SrPtGe3 (I4mm, No. 107) was studied in BEEF-vdW, where its V/N equals 21.6 Å³/atom.